substitutional C on an O site near the amorphous Al$_{2}$O$_{3}$/amorphous In$_{3}$GaZn$_{2}$O$_{8}$ interface, a-Al$_{2}$O$_{3}$ side of interface 1, d = 0.3 Å by TASK (remark: one site in one model; includes a wider rearrangement of the stack; the same calculation in HSE06 missed its lab check) => (+4/-2) charge transition level above the a-In$_{3}$GaZn$_{2}$O$_{8}$ VBM 1.87 eV